Computed values

formula	symmetry	theory	remark	lowest optical phonon at the zone centre (negative if imaginary) [cm⁻¹]
Mn2Co	P-3m1	DFT-PBEsol	doubtful	196.6